Simulation summary

compound	space group	system	theory	remark	result
α-LiFeO2-type InLiO2	-	manganese at the lithium position (MnLi), 1 in 8	DFT (r2SCAN)	doubtful: the moment doesn't fit the electron count, so bands are partly filled on this k-mesh	total spin magnetic moment of the cell 5.028 μB; maximum local spin moment 4.524 μB
ordered CdSe0.25Te0.75	P3m1	antimony at the tellurium position (SbTe) (site 2 of 3), 16.7% Sb	hybrid DFT (HSE06)	doubtful	total spin magnetic moment of the cell 0.000 μB; maximum local spin moment 0.000 μB
calcite-type ScBO3	-	nitrogen at the oxygen position (NO), 8.33% N	DFT (r2SCAN)	-	total spin magnetic moment of the cell 1 μB; maximum local spin moment 0.573 μB
ordered InGa0.5Al0.5O3	R3	lead at the gallium position (PbGa), 1 in 4	DFT-PBE	doubtful	total spin magnetic moment of the cell 0.481 μB; maximum local spin moment 0.118 μB
ordered Hf0.5Zr0.5GeO4	I-4	gallium at the germanium position (GaGe) (site 2 of 2), 12.5% Ga	TPSS	-	total spin magnetic moment of the cell 1 μB; maximum local spin moment 0.092 μB
α-LiH2N	I-4	neutral lithium vacancy (VLi) (4-fold site), 32-atom cell	DFT-PBEsol	-	total spin magnetic moment of the cell 1 μB; maximum local spin moment 0.057 μB
PtTe2	-	phosphorus at the tellurium position (PTe) in a sheet, 12.5% P	DFT (r2SCAN)	-	total spin magnetic moment of the cell 1 μB; maximum local spin moment 0.194 μB
Ga5InN6	P3m1	neutral gallium vacancy (VGa) (site 2 of 5), 36-atom cell	HSEsol	doubtful	total spin magnetic moment of the cell 3 μB
ZnLaPO	Pmmn	neutral phosphorus vacancy (VP), under +0.5% of biaxial strain in the (100) plane (on the ordered crystal's own axes), 32-atom cell	DFT (r2SCAN)	doubtful	total spin magnetic moment of the cell 0.356 μB; maximum local spin moment 0.039 μB
layered Li2MnO3	C2/m	neutral Li vacancy (site 3 of 3), 36-atom cell	WC	doubtful	total spin magnetic moment of the cell 0.357 μB; maximum local spin moment 2.543 μB
ordered GaSe0.75S0.25	P3m1	mercury at the gallium position (HgGa) (site 1 of 4), 1 in 16	PBE+D3(BJ)	doubtful: the moment doesn't fit the electron count, so bands are partly filled on this k-mesh	total spin magnetic moment of the cell 0.554 μB; maximum local spin moment 0.028 μB
InAlN2	P3m1	S substituting for N (next to 4 In), 25% S	DFT (LDA)	doubtful	total spin magnetic moment of the cell 0.162 μB; maximum local spin moment 0.039 μB
ZnCoTe2	P-4m2	neutral cobalt self-interstitial (Co_i), under +3% of biaxial strain in the (001) plane, 32-atom cell	DFT-PBEsol	doubtful: the moment doesn't fit the electron count, so bands are partly filled on this k-mesh	total spin magnetic moment of the cell 2.007 μB; maximum local spin moment 1.686 μB
ZnSe	I-4m2	neutral interstitial hydrogen atom (H_i), under +1.2% of biaxial strain in the (001) plane, 32-atom cell	r²SCAN+D3(BJ)	-	total spin magnetic moment of the cell 0.994 μB; maximum local spin moment 0.253 μB
CoAs2	P-1	neutral arsenic vacancy (VAs) (site 2 of 2), 36-atom cell	DFT-PBEsol	doubtful: the moment doesn't fit the electron count, so bands are partly filled on this k-mesh	total spin magnetic moment of the cell 0.549 μB; maximum local spin moment 0.250 μB
NaH	I4/mmm	neutral hydrogen self-interstitial (H_i), under +1% of biaxial strain in the (001) plane, 32-atom cell	DFT-PBEsol	-	total spin magnetic moment of the cell 1 μB; maximum local spin moment 0.028 μB